First-principles data

[rSCAN] AgHgAlGaO4 (space group P3m1), 1 + 1 superlattice: D(E) averaged from about 0.4 eV below to about 0.4 eV above E_F = 0.282 states/eV per atom